Task: estimate the unimolecular rate theory on ωB97M(2)//PBE0-D3(BJ) result for gaseous Ru(C6H6)(tmm) (10 Pa in 100 Pa of N2, tmm: trimethylenemethane) (remark: the same calculation in ωB97M-V missed its lab check on main-group rates; far from the other functionals).
Answer: upper bound on the total one-step unimolecular decomposition rate constant, as log10(k/s⁻¹), at 100 °C -28.7, upper bound on the total one-step unimolecular decomposition rate constant, as log10(k/s⁻¹), at 200 °C -18.7, upper bound on the total one-step unimolecular decomposition rate constant, as log10(k/s⁻¹), at 300 °C -12.2, upper bound on the total one-step unimolecular decomposition rate constant, as log10(k/s⁻¹), at 400 °C -7.6 and T at which k_uni,max = 0.01 s⁻¹ (upper bound, all one-step unimolecular decomposition channels) 585 °C

Q: What does RPBE give for migration of the N interstitial in hexagonal Co [P63/mmc] (ferromagnetic, at the highest saddle for diffusion in three dimensions, N next to 4 Co) (remark: rough, from a coarse k-mesh)?
A: The relaxation volume ΔV_rel is 8.5 Å³.

Task: estimate the HSE06+D3(BJ)//r2SCAN+rVV10 result for a single Ni adatom on α-cristobalite SiO2(101) with 4.9 F per nm² (unreacted with the surface) (remark: the same calculation in r2SCAN+rVV10 missed its lab check; an atom lies within the surface; the program warned about an electronic state).
Answer: adsorption energy relative to the isolated gas-phase atom (positive = exothermic) 0.19 eV

Q: What does transition-state theory on RPBE//r2SCAN+rVV10 give for the ligand transfer F* + SiCl4 → Cl* + SiFCl3, which hands Cl to a top Al atom (originally bonded to 3 O and 3 F; already with 1 Cl in place of as many F) on fluorinated α-Al2O3(0001) with 15.3 F/nm² (1.37 nm² cell) (remark: r2SCAN+rVV10 missed its lab check on barriers; a higher saddle may lie on the way; a surface atom is also pulled from its site)?
A: The log10 of the rate per vacant site in s⁻¹ for barrier crossing from the gas phase, 1 Torr and 150 °C is -21.3, the log10 of the rate per vacant site in s⁻¹ for barrier crossing from the gas phase, 1 Torr and 250 °C is -16.8 and the log10 of the rate per vacant site in s⁻¹ for barrier crossing from the gas phase, 1 Torr and 350 °C is -13.7.

Q: What does r2SCAN+rVV10//rev-vdW-DF2 give for the dissociation of adsorbed NH3 into adsorbed NH2 and H on F-precovered Mo(110) (7.1 F atoms per nm²) (1.12 nm² cell) (remark: the same calculation in rev-vdW-DF2 missed its lab check on clean surfaces' barriers; the barrier may be too high, as the path starts above the reactants' lowest state; the layer rearranges into a higher form than its reference, and a lower one may exist)?
A: The energy barrier for the surface reaction from the adsorbed initial state is 0.95 eV, the reverse activation energy relative to the separately adsorbed products is 1.45 eV and the transition-state energy relative to that on the clean surface, both referenced to the gas phase is 0.17 eV.

Q: What does HSE06 give for C on Zr's site in ZrO2 [P42/nmc]?
A: The max. stable charge state q is 4 e and the minimum stable charge state is -4 e.

Q: What does ωB97M-V//ωB97X-D3(BJ) give for Fe(C4H6)(CO)2⁻ formation through loss of neutral CO in DEA to gaseous Fe(C4H6)(CO)3 (ligand: butadiene) (remark: not checked against measurements; the double hybrid and the other functionals disagree)?
A: The thermodynamic threshold (T = 0 K) is 0.06 eV.

Q: What does LDA give for the perovskite modification of SrSnO3 ((001) film at +3% biaxial strain, space group Pnma, pseudocubic axes a ≤ b, single domain at 0 K and fixed strain) (remark: not checked against measurements)?
A: The out-of-plane dielectric constant between fields of ±1 MV/cm is 15.8, the out-of-plane ΔP at 1 MV/cm is 1.31 μC/cm2 and the capacitive energy density at 1 MV/cm (E ⊥ film plane) is 0.64 J/cm³.

Q: What does transition-state theory on PBEsol give for a single copper adatom at the B-type step edge, with its triangular microfacet, on rhodium (111) (remark: the same calculation in r2SCAN+rVV10 missed its lab check on barriers)?
A: The terrace hopping rate per path at 25 °C is 1.2e+10 s⁻¹ and the terrace hopping rate per path at 100 °C is 3.4e+10 s⁻¹.

Task: estimate the r2SCAN+rVV10 result for the Mo(111)/w-Al0.86Sc0.14N(0001)/Mo(111) capacitor in short circuit (8 cation planes thick, ordered alloy with zigzag chains of the rarer cation, bcc Mo strained to fit the film, abrupt single-domain model) (remark: not checked against measurements).
Answer: bulk value of the average out-of-plane cation–anion polar shift 0.56 Å

Q: What does r2SCAN+rVV10 give for single In atom on freestanding 1T-HfS2 monolayer with two S vacancies at nearest sites on opposite faces (at the transition state for passing through)?
A: The atom-to-midplane distance of the sheet is 0.00 Å, the net Bader charge of In is -0.32 e, the shortest In-Hf distance is 2.67 Å and the deformation energy of the sheet is 1.77 eV.

Task: estimate the LAK with a full core hole on r2SCAN geometries result for an O atom (neighbours Ga at 1.82 Å (which has 4 O), In at 2.09 Å (5 O), In at 2.13 Å (5 O); 2.74 Å from the defect) at an O vacancy (charge +2; the missing O was bonded to 1 In and 2 Ga; nearest metals In at 2.2 Å, Ga at 3.0 Å, Ga at 3.0 Å, Zn at 3.1 Å and Ga at 3.4 Å) in amorphous multicomponent oxide with In, Ga and Zn cations in a mole ratio of 1:1:2 (1 eV broadening, energy scale calibrated to ZnO's measured peak) (remark: not checked against measurements; a learned potential made the glass).
Answer: O K-edge σ_abs at peak 1 of 3 0.69 Mb, O K-edge XAS intensity at the top of peak 2 of 3 (as a cross section) 0.85 Mb and maximum cross-section of the 3rd of 3 peaks in the O K-edge absorption spectrum 0.75 Mb